With r2SCAN ΔSCF on r2SCAN+rVV10 geometries, we obtain for a surface Ti atom (bonded to 5 O, and to Cl of the adsorbate; 1.0 Å below the adsorbate-free surface's top heavy atom) beside reacted SiMe3Cl (split into C3H9Si (on O) and Cl (on Ti)) on bare (110) surface of rutile TiO2 (surface concentration Γ = 0.87 nm⁻²) (remark: its lab check passed, but had no case like this; other products may be lower; less sure for a transition metal in a compound) an initial-state part of the Ti 2p3/2 shift (relative to the substrate's own line) of 0.18 eV.